DFT results

an independent-particle absorption spectrum (r2SCAN+rVV10, shifted to HSE06's gap) predicts that monoclinic RbAuCl$_3$ (C2/m) (remark: on HSE06's gap) has a Δn(589 nm) of 0.723 and a n(589 nm) of 1.43. an independent-particle absorption spectrum (r2SCAN, shifted to HSE06's gap) predicts that trigonal CdAs$_2$O$_6$ (P$\bar{3}$1m) has a Δn(589 nm) of 0.052, a n(589 nm) of 1.92 and a computed absorption onset offset E$_{onset}$ − E$_g$ of 0.50 eV. an independent-particle absorption spectrum (r2SCAN, shifted to HSE06's gap) predicts that monoclinic Ba$_8$Ti$_3$SiS$_{16}$ (Cm) has a Δn(589 nm) of 0.012, a n(589 nm) of 2.33 and a computed absorption onset offset E$_{onset}$ − E$_g$ of 0.12 eV. an independent-particle absorption spectrum (r2SCAN+rVV10, shifted to HSE06's gap) gives orthorhombic GeTe (Cmc2$_1$) a Δn(589 nm) of 3.196, a n(589 nm) of 3.67 and a computed absorption onset offset E$_{onset}$ − E$_g$ of 0.17 eV. As measured, GeTe (distorted rock-salt, R3m) has a refractive index of 6 (electronic part, low-frequency (long-wavelength) limit). an independent-particle absorption spectrum (r2SCAN, shifted to HSE06's gap) gives perovskite CaHfS$_3$ a Δn(589 nm) of 0.099, a n(589 nm) of 3.00 and a computed absorption onset offset E$_{onset}$ − E$_g$ of 0.15 eV. an independent-particle absorption spectrum (r2SCAN+rVV10, shifted to HSE06's gap) predicts that tetragonal InSbO$_4$ (I4$_1$md) has a Δn(589 nm) of 0.065, a n(589 nm) of 2.03 and a computed absorption onset offset E$_{onset}$ − E$_g$ of 0.55 eV. an independent-particle absorption spectrum (r2SCAN+rVV10, shifted to HSE06's gap) gives tetragonal CuGaCl$_4$ (P$\bar{4}$2c) a Δn(589 nm) of 0.028, a n(589 nm) of 1.84 and a computed absorption onset offset E$_{onset}$ − E$_g$ of 0.09 eV. an independent-particle absorption spectrum (r2SCAN, shifted to HSE06's gap) gives orthorhombic AgMoO$_2$(AsO$_4$) (Pnma) a Δn(589 nm) of 0.288, a n(589 nm) of 2.21 and a computed absorption onset offset E$_{onset}$ − E$_g$ of 0.22 eV. an independent-particle absorption spectrum (r2SCAN+rVV10, shifted to HSE06's gap) gives tetragonal CsSn$_2$Cl$_5$ (I4/mcm) a Δn(589 nm) of 0.091, a n(589 nm) of 2.09 and a computed absorption onset offset E$_{onset}$ − E$_g$ of 0.10 eV. an independent-particle absorption spectrum (r2SCAN+rVV10, shifted to HSE06's gap) gives tetragonal KSn$_2$Br$_5$ (I4/mcm) a Δn(589 nm) of 0.123, a n(589 nm) of 2.38 and a computed absorption onset offset E$_{onset}$ − E$_g$ of 0.27 eV. r2SCAN+D4 predicts that SbSeI (C2/m) (gap: own, wavelength: 589, thickness: 500) has a Δn(589 nm) of 2.074. an independent-particle absorption spectrum (r2SCAN+rVV10, shifted to HSE06's gap) gives BaSr4O5 (I4/mmm) a Δn(589 nm) of 0.002, a n(589 nm) of 1.89 and a computed absorption onset offset E$_{onset}$ − E$_g$ of 0.62 eV. an independent-particle absorption spectrum (r2SCAN, shifted to HSE06's gap) predicts that cubic K$_3$TaSe$_4$ (I$\bar{4}$3m) has a Δn(589 nm) of 0.000, a n(589 nm) of 2.28 and a computed absorption onset offset E$_{onset}$ − E$_g$ of 0.00 eV. an independent-particle absorption spectrum (r2SCAN, shifted to HSE06's gap) gives Cd3(SeO3)2(SeO4) (P21) a Δn(589 nm) of 0.088, a n(589 nm) of 1.90 and a computed absorption onset offset E$_{onset}$ − E$_g$ of 0.16 eV. an independent-particle absorption spectrum (r2SCAN, shifted to HSE06's gap) predicts that LiMg2TcN4 (Pnma) has a Δn(589 nm) of 0.058, a n(589 nm) of 2.57 and a computed absorption onset offset E$_{onset}$ − E$_g$ of 0.02 eV. an independent-particle absorption spectrum (r2SCAN, shifted to HSE06's gap) gives B4P4N4Se3 (C2/m) a Δn(589 nm) of 0.098, a n(589 nm) of 2.19 and a computed absorption onset offset E$_{onset}$ − E$_g$ of 0.28 eV. an independent-particle absorption spectrum (r2SCAN+rVV10, shifted to HSE06's gap) predicts that orthorhombic NaSbBr$_4$ (Pnna) has a Δn(589 nm) of 0.100, a n(589 nm) of 2.31 and a computed absorption onset offset E$_{onset}$ − E$_g$ of 0.04 eV. an independent-particle absorption spectrum (r2SCAN+rVV10, shifted to HSE06's gap) gives K3Cu3Sb2 (R-3m) a Δn(589 nm) of 0.647, a n(589 nm) of 3.80 and a computed absorption onset offset E$_{onset}$ − E$_g$ of 0.02 eV. an independent-particle absorption spectrum (r2SCAN+rVV10, shifted to HSE06's gap) gives triclinic SrTiCl$_6$ (P$\bar{1}$) a Δn(589 nm) of 0.067, a n(589 nm) of 2.00 and a computed absorption onset offset E$_{onset}$ − E$_g$ of 0.02 eV. an independent-particle absorption spectrum (r2SCAN, shifted to HSE06's gap) gives orthorhombic ZnTi$_3$Nb$_2$O$_{12}$ (Cmmm) a Δn(589 nm) of 0.253, a n(589 nm) of 2.51 and a computed absorption onset offset E$_{onset}$ − E$_g$ of 0.50 eV. an independent-particle absorption spectrum (r2SCAN, shifted to HSE06's gap) gives monoclinic Na$_3$Hg$_6$Sn$_4$F$_{23}$ (Cm) a Δn(589 nm) of 0.571, a n(589 nm) of 1.83 and a computed absorption onset offset E$_{onset}$ − E$_g$ of 0.18 eV. an independent-particle absorption spectrum (r2SCAN+rVV10, shifted to HSE06's gap) predicts that hexagonal ordered RbZnAs$_{0.5}$P$_{0.5}$ (P$\bar{6}$m2) has a Δn(589 nm) of 1.076, a n(589 nm) of 3.10 and a computed absorption onset offset E$_{onset}$ − E$_g$ of 0.13 eV. DFT (r2SCAN) gives Ge2SCl2 (Cmcm) (gap: own, wavelength: 589, thickness: 500) a Δn(589 nm) of 1.278. an independent-particle absorption spectrum (r2SCAN+rVV10, shifted to HSE06's gap) gives monoclinic Cu$_2$ZrCl$_6$ (Cm) a Δn(589 nm) of 0.246, a n(589 nm) of 2.12 and a computed absorption onset offset E$_{onset}$ − E$_g$ of 0.15 eV.